Calculated properties

With PBE, we obtain for GeSi4 (space group R3m) a cell volume per atom of 21.4 Å³ per atom.
Calculations on CrGaP (space group P-62m) with PET-OMat-S (machine-learned potential) yield a cell volume per atom of 13.2 Å³ per atom.